Calculated properties

KInTe2 (I4/mcm, No. 140); the study of doping limits (r²SCAN+rVV10, against HSE06's band edges); CBM energy minus n-type Fermi-level pinning energy -0.399 eV
Sn2Sb2Se5 (P-3m1); r²SCAN+rVV10; modulus of rigidity 24 GPa; Young's modulus of elasticity 61 GPa